{"formula": "NbRh2Al", "sg": "P4/mmm, No. 123", "xc": "OFR2", "volume per atom [Å³/atom]": 14.3}